Calculated properties

gas-phase dissociative ionization e⁻ + HfCl3(Me-amd) → HfCl3⁺ + Me-amd + 2 e⁻, Me-amd: N,N'-dimethylacetamidinato / B2GP-PLYP-D3(BJ)//ωB97X-D3(BJ) (remark: not checked against measurements) / thermodynamic threshold (T = 0 K) 13.20 eV
gas-phase ion-pair formation e⁻ + Me2O → CH2OMe⁺ + H⁻ + e⁻, parent molecule: dimethyl ether / B2GP-PLYP-D3(BJ)//ωB97X-D3(BJ) (remark: not checked against measurements) / thermodynamic threshold (T = 0 K) 10.42 eV
gas-phase dissociative electron attachment e⁻ + AlCl2(dmae) → AlCl(dmae)⁻ + Cl, dmae: 2-dimethylaminoethoxo / ωB97M-V//ωB97X-D3(BJ) (remark: not checked against measurements) / thermodynamic threshold (T = 0 K) 4.33 eV
the gas-phase dissociative ionization e⁻ + HfCl3(NH2) → HfCl3⁺ + NH2 + 2 e⁻ / B2GP-PLYP-D3(BJ)//ωB97X-D3(BJ) (remark: not checked against measurements) / thermodynamic threshold (T = 0 K) 12.42 eV
gas-phase dissociative ionization e⁻ + HfI(NMe2)3 → Hf(NMe2)3⁺ + I + 2 e⁻ / PBE0-D3(BJ)//ωB97X-D3(BJ) (remark: not checked against measurements) / thermodynamic threshold (T = 0 K) 9.50 eV
gas-phase ion-pair dissociation e⁻ + ZnBr2 → ZnBr⁺ + Br⁻ + e⁻ / r²SCAN-D4//ωB97X-D3(BJ) (remark: not checked against measurements) / thermodynamic threshold (T = 0 K) 9.39 eV
the gas-phase dissociative ionization e⁻ + Si(OMe)2(OtBu) → Si(OMe)2 + OtBu⁺ (rearranged) + 2 e⁻ / r²SCAN-D4//ωB97X-D3(BJ) (remark: not checked against measurements) / thermodynamic threshold (T = 0 K) 8.91 eV
I⁻ + Zr channel in DEA to gaseous ZrI / ωB97M-V//ωB97X-D3(BJ) (remark: not checked against measurements; a ground state's spin is unsure; an atom's spin-orbit lowering may be too small) / thermodynamic threshold (T = 0 K) 0.19 eV